bare Mo(110) surface, reaction ZnEt2 → C4H9Zn* + H* (by C-H scission; ZnEt2 = diethylzinc), 1.12 nm² cell, gas at 10 Pa; transition-state theory on optB88-vdW//r²SCAN+rVV10 (remark: r2SCAN+rVV10 missed its lab check on sticking probabilities; other bonds change too; with estimated vibrations); log10(k_rev/s⁻¹) at 250 °C 1.0
Cl segregant at the O-terminated Cu(111)/SiO2(0001) coincidence interface (SiO2 as α-quartz), one solute atom per 0.66 nm², matched at 4:1 surface cells, rotated by 0°, SiO2 strained by 2.8% and 2.8%; r²SCAN (remark: not checked against measurements; an idealized interface, with no sites tried inside the SiO2); segregation energy at the most stable site, relative to a substitutional site in bulk Cu (negative = favorable segregation) -2.21 eV
SiO2 on Si(001) (model 3), O atom (bonded to 2 Si at 1.60 Å with an angle of 162°; 3.2 Å from the defect's centre; 2.2 Å into the amorphous SiO2 from the interface) at a Si dangling bond (backed by three Si) with added F (charge 0; 0.1 Å into the Si from the interface) in a stack; HSE06 (remark: one small model of the interface); ground-state O partial charge from intrinsic atomic orbitals -0.92 e
amorphous In-Zn-O with In:Zn = 1:3, Zn atom (bonded to 4 O; 2.25 Å from the defect) at interstitial H (charge +1; as a hydroxyl; nearest metals Zn at 2.3 Å, Zn at 2.4 Å, Zn at 2.4 Å, Zn at 2.6 Å and Zn at 2.6 Å); HSE06 on r²SCAN geometries (remark: such values missed their lab check; a learned potential made the glass; the sign means little, as η is near 1); ⁶⁷Zn quadrupole coupling C_Q (eQV_zz/h) 19.0 MHz
dissociative attachment of a free electron to RuFCl (gas phase, products RuF⁻ and Cl); PBE0-D3(BJ)//ωB97X-D3(BJ) (remark: not checked against measurements); Eth (thermochemical, 0 K) 3.06 eV
a-Si3N4 surface bearing 4.3 NH2 groups and 4.3 NH groups per nm², reaction N-H* + Ru(EtCp)(dmpd) → N-Ru(EtCp)* + Hdmpd (Ru(EtCp)(dmpd) = (2,4-dimethylpentadienyl)(ethylcyclopentadienyl)ruthenium) at a full inhibitor layer of acetic acid (bound by AcOH + NH2* → C2H3O2* + NH3; 4.3 per nm²), 1.16 nm² cell, gas at 10 Pa; transition-state theory on ωB97M-V//r²SCAN+rVV10 (remark: not checked against measurements; from a constrained structure, not a true saddle; its edge-sharing tetrahedra may be unusually reactive; one patch of a glass that a learned potential made; the slab has a lower form; with estimated vibrations); base-10 logarithm of the per-site net rate in s⁻¹ at 150 °C, assuming no competing reactions -23.1; base-10 logarithm of the per-site net rate in s⁻¹ at 250 °C, assuming no competing reactions -18.8; base-10 logarithm of the per-site net rate in s⁻¹ at 350 °C, assuming no competing reactions -15.9
amorphous HfSiO4 network, reaction Hf-O + NH3 → Hf-NH2 + H-O of one molecule with one Hf-O bond, at one 2.07 Å bond picked as typical, with the attacked Hf bonded to 6 O, and the leaving O to 1 Si and 2 Hf at angles of 100° and 141° to the bond; PBE0-D3(BJ) on r²SCAN+rVV10 geometries (remark: a learned potential made the glass; the attacked bond doesn't fully break); calculated transition-state band gap at Γ 5.06 eV; calculated supercell band gap at Γ in the product state 6.27 eV
the fcc Ir(111) / 3.5 S atoms per nm² / fcc Ir(111) junction, listed from the bottom up, close-packed rows parallel, the two leads twinned; r²SCAN (remark: this method missed its lab check; an idealized interface; the parted faces rebuild); minimum work of separation 3.39 J/m^2